First-principles data

Formula & Symmetry & Case & Theory & Remark & Result \\
\hline
non-crystalline In–Ga–Zn oxide with [In]:[Ga]:[Zn] = 10:1:1 & - & O atom (bonded to 2 In, 1 Ga and 1 Zn; 3.38 Å from the defect) at interstitial H (charge -1; as H on metal; nearest metals Zn at 1.8 Å, In at 2.0 Å, In at 2.1 Å, Zn at 3.2 Å and In at 3.3 Å) & DFT (r2SCAN) & not checked against measurements; a learned potential made the glass; usually not the lowest form at this charge; without the cell's charged background, about 0.2 eV higher per unit of positive charge; with the core hole its sign may differ & initial-state O 1s core-level shift (CLS) from the mean O binding energy in the defect-free film 0.11 eV; ΔEB(O 1s, initial state) with respect to the same site in the defect-free cell -0.01 eV \\
amorphous SiO2 with 4.1 OH/nm² & - & reaction Ru(chd)(CO)3 → Ru(chd)(CO)2* + CO (Ru(chd)(CO)3 = tricarbonyl(1,3-cyclohexadiene)ruthenium) at a full inhibitor layer of trimethoxy(propyl)silane (bound by Si(nPr)(OMe)3 + H* → SiC5H13O2* + CH4O; 2.8 per nm²), less one molecule per cell,, slab cell with a surface area of 1.45 nm² & ωB97M-V//r²SCAN+rVV10 & not checked against measurements; an unconfirmed saddle; one patch of a glass that a learned potential made; the slab has a lower form & transition-state energy relative to the separated reactants 0.68 eV; activation energy from the adsorbed state 1.44 eV; change in transition-state energy on inhibition, inhibited minus uninhibited, most favourable site on each surface 0.08 eV \\
H/4H-SiC(0001) at a coverage of one H on every surface Si site & - & etch step (*C)3SiH + I(g) → (*C)3Si• + HI(g) (I• taking H), 0.98 nm² slab model & r²SCAN+rVV10 & on the hexagonally stacked one of this polytype's two terraces; without the halogen atom's spin-orbit coupling & ZPE correction to E_ads (before reaction) -0.03 eV; vibrational zero-point energy of the separated products relative to that of the separated reactants -0.09 eV \\
CuS2 & Pnnm & - & r²SCAN + Boltzmann transport & this method missed its lab check & electron-phonon resistivity at 373 K along [100] 22.1 μΩ cm; phonon-limited electrical resistivity along b at 373 K 33.4 μΩ cm; c-axis phonon-limited resistivity at 373 K 31.4 μΩ cm; direction-averaged phonon-limited resistivity at 373 K 28.0 μΩ cm \\